Calculated properties

Within DFT (r2SCAN), a Ca(Al)-Ti(Al) pair in AlN (most stable configuration of each charge state) (remark: not checked against measurements) is found to have a relaxation volume ΔV_rel of the -1 charge state, Fermi energy at the valence band edge of 17.3 Å^3, a defect relaxation volume in charge state -1 at E_F = E_CBM of 10.6 Å^3, a biaxial strain coefficient of the formation energy ((001) plane, tensile strain positive) in charge state -1, Fermi energy at the valence-band maximum of -540 meV/%, a strain sensitivity of the defect formation energy under [100] uniaxial tensile stress, signed minimum over orientations (q = -1, Fermi level at VBM) of -193 meV/% and a formation energy change per unit tensile strain under [100] uniaxial stress, highest value over orientations, q = -1, E_F at the valence band maximum of -191 meV/%.
A Cl(C)-Mg(Si) pair in 4H-SiC (most stable configuration of each charge state) was studied in DFT (r2SCAN) (remark: not checked against measurements), where its relaxation volume ΔV_rel of the -1 charge state, Fermi energy at the valence band edge equals 17.9 Å^3, its defect relaxation volume in charge state -1 at E_F = E_CBM equals 17.6 Å^3, its biaxial strain coefficient of the formation energy ((001) plane, tensile strain positive) in charge state -1, Fermi energy at the valence-band maximum equals -440 meV/%, its strain sensitivity of the defect formation energy under [100] uniaxial tensile stress, signed minimum over orientations (q = -1, Fermi level at VBM) equals -235 meV/% and its formation energy change per unit tensile strain under [100] uniaxial stress, highest value over orientations, q = -1, E_F at the valence band maximum equals -134 meV/%.
Within DFT (r2SCAN), a Si(Hf)-V(Hf) pair in hafnon (HfSiO4) (most stable configuration of each charge state) (remark: not checked against measurements) is found to have a relaxation volume ΔV_rel of the -1 charge state, Fermi energy at the valence band edge of 5.2 Å^3 and a defect relaxation volume in charge state -1 at E_F = E_CBM of 1.2 Å^3.
Within DD-r2SCAN, a Si(Hf)-Ti(Hf) pair in HfO2 (space group Pca21) (most stable configuration of each charge state) (remark: the spin is unsure; not checked against measurements) is found to have a relaxation volume ΔV_rel of the -2 charge state, Fermi energy at the valence band edge of 3.7 Å^3, a defect relaxation volume in charge state -2 at E_F = E_CBM of 0.1 Å^3, a biaxial strain coefficient of the formation energy ((001) plane, tensile strain positive) in charge state -2, Fermi energy at the valence-band maximum of -80 meV/% and a dE_f/dε (uniaxial stress ∥ [100], tensile ε > 0, q = -2, E_F = E_VBM) of 20 meV/%.